Within HISS + one-dimensional multiphonon theory with HSE06 coupling, the H_i–F_O center in monoclinic HfO2 (P2_1/c, no. 14) (oxygen site having 3 hafnium neighbours, mean distance 2.08 Å, excess of spin-up over spin-down worth 1 μB at charge +1 and 0 μB at charge 0, charge +1 relaxed to a metastable form) (remark: one charge is never the lowest (negative U); one vibration describes it poorly; the host also self-traps holes; such values missed their lab check badly, and real capture can be far faster) is found to have a direct multiphonon-emission cross section for valence-band hole capture at 300 K, q = 0 of 8.4e-18 cm².